Computed values

Compound  Symmetry  Method  V/N [Å³ per atom]
Au6La2Si  P-3m1  r2SCAN+rVV10+SOC  20.7